PET-OMat-S (machine-learned potential) gives the Ag_Ir defect (4-fold site) in Cu1 Ir3 La2 P4 [C222, no. 21] (1 in 9) a substitution energy of 0.46 eV.
hybrid DFT (HSE06) gives a neutral Si vacancy (next to 2 Pt, 1 Si and 6 Ti) in Ti3Pt4Si4 [C2/m] (33-atom cell, from the pure elements) (remark: doubtful: it includes the strain energy of another functional's geometry) a defect formation energy of 2.82 eV.
DFT (r2SCAN) gives the (110) surface of Ta5Pd [P4/mmm] (9.3 Å film) a work function of 4.63 eV.
r2SCAN+rVV10 gives Cr1 Rh10 V1 [Cm, no. 8] a volume of 13.3 Å³ per atom.
r2SCAN+D3(BJ) predicts that PbMn2Br6 [C2/m] has a largest spin moment on one atom of 4.614 μB.
PET-OMat-S (machine-learned potential) gives a neutral Co vacancy in YHfCo4 [F-43m] (24-atom cell, from the pure elements) a defect formation energy of 1.74 eV.
GW (G0W0 from r2SCAN) gives the Hf_Ti defect in Ge1 O8 Ti1 Zr2 [C222, no. 21] (1 in 4) a theoretical widest gap near the Fermi level of 4.962 eV and a theoretical gap between filled and empty levels of 4.962 eV.
BLYP gives the (110) Cr1 Cs2 F6 surface [Fm3̄m, no. 225] (6.3 Å film) (remark: doubtful: the gap is so narrow that the bands may be crossed or inverted) a theoretical band gap of 0.13 eV.
WC predicts that a (110) film of HgTl (about 11 Å thick, with Zn for the outermost Hg) has a density of states within about 0.2 eV of the Fermi level of 0.476 states/eV per atom.
OFR2 predicts that the (101̄1) Ca4 Pt3 surface [R3̄m, no. 166] (12.4 Å film) has a density of states within about 0.2 eV of the Fermi level of 0.436 states/eV per atom.
r2SCAN+D3(BJ) gives a nanosheet of In2 Se1 Te1 [P6₃mc, no. 186] (2 layers) a hole mass (harmonic mean over directions) of 2.394 m_e.
DFT (PBEsol) predicts that C1 F2 Lu1 Sc1 [C2/m, no. 12] has a volume of 12.9 Å³ per atom.
hybrid DFT (HSE06) predicts that the (110) Al2 C1 O1 surface [I4̄2d, no. 122] (7.8 Å film) has a theoretical smallest direct gap of 2.184 eV.
DFT (PBEsol) predicts that Co2 In1 Y2 [P4/mbm, no. 127] has an elastic Debye temperature of 298.0 K.
DFT (r2SCAN) gives the (112̄0) Ir1 Li1 Mn1 O6 surface [P312, no. 149] (7.5 Å film) (remark: doubtful) a surface energy of 0.61 J/m².
DFT (r2SCAN) predicts that the V_N⁰ defect (site 3 of 5) in Al3 Ga2 N5 [R3m, no. 160] (40-atom cell) has a mean outward shift of the defect site's first shell of neighbours of -0.065 Å and a largest shift of a host atom of 0.074 Å.
r2SCAN+rVV10 predicts that the Pt_Li defect (site 1 of 3) in Li7 O6 Ta1 [R3, no. 146] (1 in 28) has a substitution energy of 6.46 eV.
PBEsol+DMFT gives Na substituting for Co in D019 MoCo3 [P63/mmc] (1 in 18) a largest lasting moment of a d shell in the paramagnet of 0.256 μB and a largest instantaneous moment of a d shell of 1.779 μB.
DFT (r2SCAN) predicts that the In_Mg defect in α-Mg₂C₃ (1 in 16) has a substitution energy of 3.18 eV.
DFT (PBEsol) predicts that the (11-20) surface of TiNbC [R3m] (6.2 Å film) has a density of states within about 0.2 eV of the Fermi level of 1.018 states/eV per atom.
PBEsol+DMFT gives the (010) Ge1 Si5 V1 W2 surface [Fmm2, no. 42] (6.8 Å film) a largest lasting moment of a d shell in the paramagnet of 0.324 μB, a largest instantaneous moment of a d shell of 1.872 μB and a mass enhancement of the quasiparticles of 1.099.
hybrid DFT (HSE06) predicts that the (100) Ag3 Pd1 surface [Pmmn, no. 59] (9.3 Å film) (remark: doubtful: it includes the strain energy of another functional's geometry) has a surface energy of 0.89 J/m².
mBEEF predicts that the Li_Ni defect in B20 NiSi [P2₁3, no. 198] (1 in 16) (remark: doubtful: it includes the strain energy of another functional's geometry) has a substitution energy of 1.20 eV.
DFT (LDA) predicts that the (101) Ag2 I4 Te1 surface [I4/m, no. 87] (11.0 Å film) has an electron affinity of 4.18 eV.